Calculated properties

formula; space group; functional; result
Br6 Ce1 Pu1; C2/m, #12; HSE06; calculated minimum direct band gap 3.42 eV
cesium diiodobromide; Pnma, #62; HSE06; "calculated minimum direct band gap 2.87 eV; calculated band gap with SOC 2.62 eV; calculated minimum direct band gap with spin-orbit coupling 2.62 eV"